Formula & Space group & Method & Result & observed \\
\hline
Hf2Ga3 & Fdd2, No. 43 & GGA-PBE & density 10.55 g/cm³; energy above competing phases -14 meV/atom; cohesive energy 4.63 eV/atom; states at Fermi level 0.47 per eV per atom & - \\
TlLaTe2 & Fm-3m & r2SCAN+rVV10 & density 7.92 g/cm³; energy above competing phases 130 meV/atom; cohesive energy 4.09 eV/atom & - \\
Ti3Te4 & R-3m, No. 166 & r2SCAN+rVV10 & density 6.15 g/cm³; energy above competing phases 88 meV/atom; cohesive energy 4.32 eV/atom; states at Fermi level 0.56 per eV per atom & - \\
Hf7Ti5Sb4As2 & Immm, No. 71 & r²SCAN & density 10.08 g/cm³; energy above competing phases 31 meV/atom; cohesive energy 5.34 eV/atom; states at Fermi level 0.47 per eV per atom & - \\
Ti3Fe4Co8 & Pm-3m & r²SCAN & density 7.37 g/cm³; energy above competing phases 185 meV/atom; cohesive energy 4.80 eV/atom; states at Fermi level 0.40 per eV per atom & - \\
AuIn2 & Cmce & r²SCAN & density 10.35 g/cm³; energy above competing phases 43 meV/atom; cohesive energy 3.01 eV/atom; states at Fermi level 0.33 per eV per atom & AuIn2 (Fm-3m): density 10.3 g/cm³ \\
HfPdAl & P-62c, No. 190 & r²SCAN & density 9.99 g/cm³; energy above competing phases -28 meV/atom; cohesive energy 5.45 eV/atom; states at Fermi level 0.41 per eV per atom & - \\
MnF2 & Pa-3, No. 205 & r2SCAN+U & density 4.28 g/cm³; energy above competing phases 8 meV/atom & MnF2 (P42/mnm): density 3.98 g/cm³ (given as specific gravity) \\